DFT results

[HSE06 + Boltzmann transport with a constant mean free path] Pd3Bi2S2 in #199, cell and coordinates from the r²SCAN meta-GGA (remark: the same calculation in r2SCAN missed its lab check): apparent charge-carrier density from the modulus of the mean Hall constant at 295 K = 1.37 ×10²² cm⁻³, Hall mobility μH at 295 K per nanometer of mean free path = 1.54 cm²/(V s)